| formula | space group | system | method | result |
|---|---|---|---|---|
| monoclinic GeBiSbTe4 | P2_1/m | nanosheet, thickness 1 layer | rev-vdW-DF2 | mean distance to the nearest neighbour 2.976 Å; height between the outermost atoms 11.01 Å; lattice constant a 4.299 Å; lattice constant b 7.458 Å |
| TiVSi<sub>2</sub> | #65 | (010) surface plane, film 6.3 angstroms in thickness | PBEsol | mean distance to the nearest neighbour 2.511 Å; distance between the film's outermost nuclei 4.258 Å; shortest distance between two atoms 2.488 Å |
| Cd<sub>2</sub>SeTe | #156 | (11-20) surface plane, film 6.8 angstroms in thickness | PBE | mean distance to the nearest neighbour 2.674 Å; distance between the film's outermost nuclei 5.057 Å; shortest distance between two atoms 2.599 Å |
| lithium hexafluorohafnate | #162 | (10-10) surface plane, film 17.2 angstroms in thickness | PBEsol | mean distance to the nearest neighbour 1.976 Å; distance between the film's outermost nuclei 15.75 Å; shortest distance between two atoms 1.875 Å |
| Al<sub>2</sub>PAs | #160 | (11-20) surface plane, film 7.9 angstroms in thickness | PBE | mean distance to the nearest neighbour 2.380 Å; distance between the film's outermost nuclei 6.623 Å; shortest distance between two atoms 2.341 Å |
| akimotoite (magnesium metasilicate) | - | (0001) surface plane, film 4.6 angstroms in thickness | PBE | mean distance to the nearest neighbour 1.821 Å; distance between the film's outermost nuclei 3.086 Å; shortest distance between two atoms 1.802 Å |
| Co<sub>2</sub>GeSi | #4 | (001) surface plane, film 9.0 angstroms in thickness | r2SCAN | mean distance to the nearest neighbour 2.274 Å; distance between the film's outermost nuclei 8.290 Å; shortest distance between two atoms 2.202 Å |
| GeSb2STe3 | R3m | sheet, 1 layer | rev-vdW-DF2 | mean distance to the nearest neighbour 2.911 Å; height between the outermost atoms 10.69 Å; lattice constant a 4.150 Å |
| cobalt metal | #225 | (110) surface plane, film 15.0 angstroms in thickness | PBE | mean distance to the nearest neighbour 2.431 Å; distance between the film's outermost nuclei 13.44 Å; shortest distance between two atoms 2.364 Å |
| FeB-type TiSi | Pnma | (100) surface, 6.5 Å film | PBEsol | mean distance to the nearest neighbour 2.427 Å; distance between the film's outermost nuclei 4.801 Å; shortest distance between two atoms 2.363 Å |
| PbAl<sub>2</sub>CaSi | #156 | (11-20) surface plane, film 4.3 angstroms in thickness | PBE | mean distance to the nearest neighbour 2.659 Å; distance between the film's outermost nuclei 3.537 Å; shortest distance between two atoms 2.480 Å |
| BiSbSeTe<sub>2</sub> | #160 | isolated sheet, 2-layer | PBE+D3(BJ) | mean distance to the nearest neighbour 2.980 Å; height between the outermost atoms 17.18 Å; mean spacing of the layers 9.850 Å |
| orthorhombic BaI2 | Pnma | (001) surface, 15.9 Å film | PBEsol | mean distance to the nearest neighbour 3.423 Å; distance between the film's outermost nuclei 16.88 Å; shortest distance between two atoms 3.416 Å |
| hafnium pentatelluride | #63 | isolated sheet, 2-layer | r²SCAN+D3(BJ) | mean distance to the nearest neighbour 2.882 Å; height between the outermost atoms 12.72 Å; mean spacing of the layers 7.395 Å |
| In<sub>3</sub>Lu | #221 | (111) surface plane, film 7.8 angstroms in thickness | PBEsol | mean distance to the nearest neighbour 3.133 Å; distance between the film's outermost nuclei 5.517 Å; shortest distance between two atoms 3.104 Å |
| NiPdSi<sub>2</sub> | #25 | (110) surface plane, film 6.8 angstroms in thickness | r2SCAN | mean distance to the nearest neighbour 2.351 Å; distance between the film's outermost nuclei 4.705 Å; shortest distance between two atoms 2.305 Å |